First-principles data

4H-CSi in P6₃mc, C-B pair (CSi–BSi), 4H polytype, charge +1, C1 symmetry, local vibrational mode: the highest of 5 found about its light atoms, mainly a stretch of C-C
functional: HSE06 at r2SCAN's lattice
remark: the structure may be metastable in r2SCAN; the structure changed as it relaxed; further local modes may be missing
harmonic vibrational wavenumber: 1159 cm^-1